DFT results

We ran r2SCAN on the (001) face of Mg₃CuGa₃ (space group C2/m, #12) and found that its surface energy per unit area is 0.88 J m⁻². When the (10-11) surface of La3BeCrS7 (space group P63) is calculated with r2SCAN (remark: may be polar), the surface energy per unit area is 0.69 J m⁻². When the (112) face of Ba₅Bi₂O₂ (space group P4/mmm, #123) is calculated with r²SCAN+rVV10, the surface energy per unit area is 0.59 J m⁻². We ran r2SCAN on the (110) face of CdBeSi₂N₄ (space group I4̄, #82) and found that its surface energy per unit area is 1.96 J m⁻². When the (111) face of YCuSi₂ (space group C2/m, #12) is calculated with r2SCAN, the surface energy per unit area is 1.10 J m⁻². We ran r2SCAN on the (102) face of AgMg₂GaSe₄ (space group I4̄2m, #121) and found that its surface energy per unit area is 0.47 J m⁻². When the (201) face of Bi₂TeSe₂ (space group Pnma, #62) is calculated with r²SCAN+rVV10, the surface energy per unit area is 0.27 J m⁻². We ran r²SCAN+rVV10 on the (001) surface of Rb2Zn3SiP4 (space group Ibam) and found that its surface energy per unit area is 0.43 J m⁻². When the (016) surface of Ni3PdSi4 (space group P21/m) (no spin) is calculated with r2SCAN, the surface energy per unit area is 1.66 J m⁻². We ran r2SCAN on the (001) surface of GdSeF (space group P4/nmm) and found that its surface energy per unit area is 0.38 J m⁻². We ran r2SCAN on the (001) face of double perovskite Sr₂CaMoO₆ and found that its surface energy per unit area is 1.02 J m⁻². When the (110) surface of CoPd2 (space group Immm) is calculated with r2SCAN, the surface energy per unit area is 1.60 J m⁻².